With HSE, we obtain for MnNi3Ga (001) in C2/c, No. 15 (8.2 Å film) a net spin moment of 1.16 μB per atom.